DFT results

At the CCSD(T) embedded in RPA+ level, interstitial H diffusion in Se1 Zn1 (zinc-blende, q = +1) (remark: this method missed its lab check) shows a migration energy barrier for 3D percolation of 0.61 eV.
At the r²SCAN with HSE06 band edges level, Ag vacancy in AgTaS3 in Cmcm shows an acceptor ionization energy (0/1-) of 0.02 eV and a (0/1-) level's depth below the conduction band minimum of 0.36 eV.
According to r²SCAN with HSE06 band edges, H in an interstitial position (Hᵢ) in F1 Mg1 Sb1 Sr1 in P4/nmm has a (1+/1-) level relative to the valence band maximum of 0.61 eV and a (1+/1-) level's depth below the conduction band minimum of 1.07 eV.
At the HSE06 level, the (0001) surface of AlCrF6 in R-3 (ending in half a plane of Cr over 3 F, from the bulk band edges) shows an IP of 10.65 eV.